Calculated properties

r2SCAN+rVV10 run on clean Cu(100), surface Cu atom (bonded to 12 Cu; 1.7 Å below the surface's top heavy atom; one of 16 alike) finished: lower end of the Cu–Cu bond-length range = 2.49 angstrom, length of the longest copper–copper bond = 2.53 angstrom